DFT results

According to r2SCAN+rVV10 on rescaled r2SCAN geometries, Br trapped at a vacancy of Al in Ni2Al3 (P-3m1) (the lowest of the inequivalent Al sites, Br next to 5 Ni and 3 Al) (remark: not checked against measurements; the lowest interstitial has a host atom off its site, which may take a high barrier to reach; includes the vacancy's move to another kind of site) has a vacancy trapping energy of interstitial bromine neglecting zero-point energy (positive when trapping is favorable) of 3.40 eV and a trapping energy of interstitial bromine at the vacancy (positive if trapping is favourable, including r2SCAN zero-point energy) of 3.41 eV.